Computed values

r2SCAN+rVV10 predicts that C₇H₈MnN₄O₃ [P-1] has an in-plane electron mass of 2.4 m0, an electron DOS effective mass of 3.5 m0, an effective density of states in the conduction band at 300 K of 1.7e+20 cm^-3, an energy distance to the next-lowest conduction band with the same spin orientation of 0.14 eV, an energy distance to the bottom of the conduction band of opposite spin of 0.02 eV and an effective hole mass of 7.3 m0. r²SCAN predicts that PtYCaSi₃ [Imm2] has a R(450 nm) of 45 %, a R(550 nm) of 40 %, a R(633 nm) of 48 % and a R(650 nm) of 48 %. r2SCAN+rVV10 shifted to the HSE06 gap gives Ag₂TmErTe₄ [Cmm2] a refractive index at 589 nm for light polarized along a of 3.75, a refractive index n along [010] at λ = 589 nm of 3.75 and a refractive index along the c axis at 589 nm of 3.70. r²SCAN predicts that SnIrNiZr [F-43m] has a ΔE_f of -0.55 eV atom⁻¹.